DFT results

trigonal GaNbZrC in P3m1, #156 by r²SCAN+rVV10 → density of states within about 0.4 eV of the Fermi level 0.328 states/eV per atom